Calculations on a C atom (in a molecule with no bond to the surface; bonded to H, 2 C and Ru; one of 5 alike) of intact adsorbed (2,4-dimethylpentadienyl)(ethylcyclopentadienyl)ruthenium on α-cristobalite SiO2(101) with 4.9 single silanols per nm² (coverage 0.61 per nm²) with r²SCAN ΔSCF on r²SCAN+rVV10 geometries (remark: not checked against measurements) yield a core-level C 1s binding-energy shift (relative to C bonded to H, 2 C and Ru in gaseous Ru(EtCp)(dmpd), 1.43, 1.43 and 2.19 Å from its heavy neighbours) of 0.37 eV, an initial-state part of the C 1s shift (relative to C bonded to H, 2 C and Ru in gaseous Ru(EtCp)(dmpd), 1.43, 1.43 and 2.19 Å from its heavy neighbours) of 0.89 eV and a final-state (screening) part of the C 1s shift (relative to C bonded to H, 2 C and Ru in gaseous Ru(EtCp)(dmpd), 1.43, 1.43 and 2.19 Å from its heavy neighbours) of -0.52 eV. Calculations on a C atom (in C6H5S; bonded to H and 2 C, and to Ru of the surface; C-C 1.44 to 1.45 Å, C-surface Ru 2.20 Å; one of 3 alike) of reacted PhSH (split into C6H5S (on O and Ru) and H (on Ru)) on Ru(0001), with a quarter layer of O in hcp hollows (2×2) (coverage 0.99 per nm²) with r²SCAN ΔSCF on r²SCAN+rVV10 geometries (remark: not checked against measurements; other products may be lower) yield a core-level C 1s binding-energy shift (relative to C bonded to H and 2 C in gaseous PhSH, 1.39 and 1.39 Å from its heavy neighbours, after adding the adsorbate-free surface's work function) of -1.28 eV, an initial-state part of the C 1s shift (relative to C bonded to H and 2 C in gaseous PhSH, 1.39 and 1.39 Å from its heavy neighbours, after adding the adsorbate-free surface's work function) of 1.48 eV and a final-state (screening) part of the C 1s shift (relative to C bonded to H and 2 C in gaseous PhSH, 1.39 and 1.39 Å from its heavy neighbours, after adding the adsorbate-free surface's work function) of -2.76 eV. With PBEsol ΔSCF on r²SCAN+rVV10 geometries, we obtain for a C atom (in C5HF6O2; bonded to 3 F and C; one of 2 alike) of reacted hexafluoroacetylacetone (enol) (split into C5HF6O2 (on Hf) and H (on O)) on hydroxylated monoclinic HfO2 (-111) facet with 2.3 terminal OH and 2.3 μ-OH groups per nm² (at a coverage of 0.76/nm²) (remark: not checked against measurements; other products may be lower) a core-level C 1s binding-energy shift (relative to C bonded to 3 F and C in gaseous Hhfac, 1.32, 1.34, 1.35 and 1.54 Å from its heavy neighbours) of -1.25 eV.